Computed values

- non-crystalline InGaZnO<sub>4</sub> formed by cooling at 3 kelvin per picosecond, O atom (bonded to 2 In and 1 Ga at 1.90 to 2.13 Å), no defects, quench #4: r²SCAN (remark: such values missed their lab check; a learned potential made the glass) ¹⁷O quadrupolar coupling constant C_Q 5.68 MHz, electric-field-gradient (EFG) asymmetry η 0.42